Calculated properties

Q: What does DFT-r2SCAN give for In_Zr⁰ in Zr4Au3In (P4/mmm, No. 123) (32-atom simulation cell)?
A: The near-Fermi-level density of states (DOS, window half-width ≈ 0.4 eV) is 0.871 states/eV per atom.

Q: What does DFT-r2SCAN give for Vac_Al⁰ (next to 10 Al and 1 Co) in MnCoAl12 (Amm2, No. 38) (28-atom simulation cell)?
A: The near-Fermi-level density of states (DOS, window half-width ≈ 0.4 eV) is 0.291 states/eV per atom.

Task: estimate the DFT-PBEsol result for B_C (site 1 of 3) in Ti4MoC5 (R-3m, No. 166) (1 in every 20 substituted).
Answer: near-Fermi-level density of states (DOS, window half-width ≈ 0.4 eV) 0.275 states/eV per atom

Q: What does DFT-PBEsol give for Si_Al (12-fold site) in Ti2Co3Al3 (P4mm, No. 99) (1 in every 12 substituted)?
A: The near-Fermi-level density of states (DOS, window half-width ≈ 0.4 eV) is 0.631 states/eV per atom.

Task: estimate the DFT-PBEsol result for FeCr2Te4 (C2/m, No. 12).
Answer: near-Fermi-level density of states (DOS, window half-width ≈ 0.4 eV) 0.672 states/eV per atom, spin polarization near EF 22.32 % and largest on-site spin moment 2.901 μB

Task: estimate the DFT-HSE06 result for Nb_Mo⁰ in Nb4MoCN4 (P3m1, No. 156) (40-atom simulation cell).
Answer: near-Fermi-level density of states (DOS, window half-width ≈ 0.4 eV) 0.146 states/eV per atom

Task: estimate the DFT-PBEsol result for a neutral N vacancy in Sc2VInN (P4/mmm) (30-atom cell).
Answer: near-Fermi-level density of states (DOS, window half-width ≈ 0.4 eV) 0.675 states/eV per atom, spin polarization near EF -17.10 %, total spin moment ms of the cell 8.061 μB and largest on-site spin moment 1.306 μB

Q: What does DFT-PBEsol give for a neutral In vacancy in Hf9In2Al (P4/mmm) (24-atom cell)?
A: The near-Fermi-level density of states (DOS, window half-width ≈ 0.4 eV) is 0.875 states/eV per atom.

Task: estimate the DFT-HSE06 result for Vac_Ga⁰ in Sr5Au2Ga (Fmmm, No. 69) (32-atom simulation cell).
Answer: near-Fermi-level density of states (DOS, window half-width ≈ 0.4 eV) 0.635 states/eV per atom

Q: What does r2SCAN+SOC give for Ge_Si⁰ (next to 5 Pt, 2 Si and 1 Ti) in TiPt3Si3Ge (Pm, No. 6) (32-atom simulation cell)?
A: The near-Fermi-level density of states (DOS, window half-width ≈ 0.4 eV) is 0.459 states/eV per atom.

Task: estimate the MS0 result for Vac_Mo⁰ in Ta3MoC2 (P3m1, No. 156) (24-atom simulation cell).
Answer: near-Fermi-level density of states (DOS, window half-width ≈ 0.4 eV) 0.383 states/eV per atom

Q: What does HISS give for Pd_Ir (6-fold site) in Ir3Ni5Si8 (Cm, No. 8) (1 in every 6 substituted)?
A: The near-Fermi-level density of states (DOS, window half-width ≈ 0.4 eV) is 0.161 states/eV per atom.

Task: estimate the MS-B86bl result for a neutral Ag-on-Al antisite (next to 7 Ag and 1 Al) in Ca2Ag7Al3 (P2/m) (24-atom cell).
Answer: near-Fermi-level density of states (DOS, window half-width ≈ 0.4 eV) 0.395 states/eV per atom

Q: What does DFT-r2SCAN give for Pt_Ni (next to 4 Ir and 8 Ni) in IrNi6Cu (P4/mmm, No. 123) (1 in every 24 substituted)?
A: The near-Fermi-level density of states (DOS, window half-width ≈ 0.4 eV) is 1.031 states/eV per atom, the spin polarization near EF is -48.05 % and the largest on-site spin moment is 0.832 μB.

Task: estimate the r2SCAN+D3(BJ)-ATM+SOC result for Hf2TiPt9 (P4/mmm, No. 123).
Answer: near-Fermi-level density of states (DOS, window half-width ≈ 0.4 eV) 0.374 states/eV per atom

Q: What does DFT-PBEsol give for ZrTa2N (P4/nmm, No. 129)?
A: The near-Fermi-level density of states (DOS, window half-width ≈ 0.4 eV) is 0.649 states/eV per atom.

Task: estimate the DFT-HSE06 result for Sc6GeTe3S2 (C2).
Answer: near-Fermi-level density of states (DOS, window half-width ≈ 0.4 eV) 0.384 states/eV per atom and formation energy referenced to the C2/m phases of Sc6GeS5 and Sc6GeTe5 50.76 meV per atom

Q: What does DFT-PBEsol give for As_P in Y2PTe (R-3m, No. 166) (x_As = 14.3%)?
A: The near-Fermi-level density of states (DOS, window half-width ≈ 0.4 eV) is 0.349 states/eV per atom.

Q: What does DFT-r2SCAN give for Au_i⁰ in CaAu7 (Fm-3m, No. 225) (32-atom simulation cell)?
A: The near-Fermi-level density of states (DOS, window half-width ≈ 0.4 eV) is 0.278 states/eV per atom.

Task: estimate the rev-vdW-DF2 result for In_Ta⁰ in Ta3In (Pm-3n, No. 223) (32-atom simulation cell).
Answer: near-Fermi-level density of states (DOS, window half-width ≈ 0.4 eV) 1.018 states/eV per atom

Task: estimate the mBEEF result for Ir_Rh in CaRhN (P42/mmc, No. 131) (1 in every 8 substituted).
Answer: near-Fermi-level density of states (DOS, window half-width ≈ 0.4 eV) 0.378 states/eV per atom

Q: What does AM05 give for a neutral V vacancy in Ca2VIr3 (P63/mmc) (36-atom cell)?
A: The near-Fermi-level density of states (DOS, window half-width ≈ 0.4 eV) is 0.743 states/eV per atom.

Q: What does DFT-r2SCAN give for Co4CdSi3 (R3)?
A: The near-Fermi-level density of states (DOS, window half-width ≈ 0.4 eV) is 0.446 states/eV per atom, the spin polarization near EF is -37.57 % and the largest on-site spin moment is 0.706 μB.

Q: What does OFR2 give for Fe_Co in Co2PtPdSi2 (P4mm, No. 99) (x_Fe = 12.5%)?
A: The near-Fermi-level density of states (DOS, window half-width ≈ 0.4 eV) is 0.678 states/eV per atom, the spin polarization near EF is -26.18 %, the total spin moment ms of the cell is 4.528 μB and the largest on-site spin moment is 2.395 μB.